r2SCAN+rVV10 run on monoclinic RuRhInSb4 [P21/c] finished: computed E_gap = 0.00 eV
DFT-r2SCAN run on orthorhombic K2RhO3 [Immm] finished: computed E_gap = 0.00 eV